First-principles data

B2GP-PLYP-D3(BJ)//ωB97X-D3(BJ) run on the gas-phase ion-pair formation e⁻ + WOBr2 → WOBr⁺ + Br⁻ + e⁻ (remark: not checked against measurements; a ground state's spin is unsure) finished: 0 K thermochemical threshold energy = 9.18 eV
ωB97M-V//ωB97X-D3(BJ) run on gas-phase DEA process e⁻ + Ag(O₂CH) → Ag + O₂CH⁻ (remark: not checked against measurements) finished: 0 K thermochemical threshold energy = -0.21 eV
CCSD(T)//ωB97X-D3(BJ) run on the gas-phase dissociative electron attachment e⁻ + SiH3Br → SiH2Br⁻ + H (remark: not checked against measurements) finished: 0 K thermochemical threshold energy = 1.86 eV
r2SCAN-D4//ωB97X-D3(BJ) run on gas-phase dissociative ionization e⁻ + B(OMe)2 → B(OMe)⁺ + OCH3 + 2 e⁻ (remark: not checked against measurements) finished: 0 K thermochemical threshold energy = 12.45 eV
B2GP-PLYP-D3(BJ)//ωB97X-D3(BJ) run on gas-phase dissociative ionization e⁻ + ZnH(vinyl) → Zn(vinyl) + H⁺ + 2 e⁻ (remark: not checked against measurements) finished: 0 K thermochemical threshold energy = 16.89 eV
B2GP-PLYP-D3(BJ)//ωB97X-D3(BJ) run on gas-phase ion-pair formation e⁻ + Mo(allyl)3 → Mo(allyl)2⁺ + allyl⁻ + e⁻ (remark: not checked against measurements) finished: 0 K thermochemical threshold energy = 8.69 eV
B2GP-PLYP-D3(BJ)//ωB97X-D3(BJ) run on the gas-phase dissociative ionization e⁻ + SiCl3(NH2) → SiCl2(NH2)⁺ + Cl + 2 e⁻ (remark: not checked against measurements) finished: 0 K thermochemical threshold energy = 11.64 eV
ωB97M-V//ωB97X-D3(BJ) run on the gas-phase dissociative ionization e⁻ + Ti(NH2)3(NMe2) → Ti(NH2)2(NMe2)⁺ + NH2 + 2 e⁻ (remark: not checked against measurements) finished: 0 K thermochemical threshold energy = 9.74 eV